First-principles data

PET-OMAD-S (machine-learned potential) run on VWN2 (P-62m) (remark: doubtful: the cell and its end members may not have kept one structure) finished: E_mix (ref. WN and VN, both P6̄m2) = -111.5 meV per atom
vdW-DF-cx run on V₅WN₆ (P6̄2m) (remark: doubtful: it includes the strain energy of another functional's geometry) finished: E_mix (ref. WN and VN, both P6̄m2) = -61.81 meV per atom